crystal & symmetry & theory & mixing enthalpy with respect to P321 Li$_2$SnF$_6$ and P321 Li$_2$SiF$_6$ [meV per atom] \\
\hline
Li$_6$Sn$_2$SiF$_{18}$ & #143 & DFT-r2SCAN & 6.013 \\